{"compound": "SrO-terminated tetragonal SrTiO3 (001), bare before modification, with 0.8 O/nm² substituted by 2 Br each", "system": "removal of one surface atom as SrBr2(g), in-plane supercell area: 1.21 nm2", "method": "r²SCAN+rVV10", "remark": "not checked against measurements; an upper bound", "removal energy (at the easiest site found, with any ligands taken from the surface) [eV]": 6.19}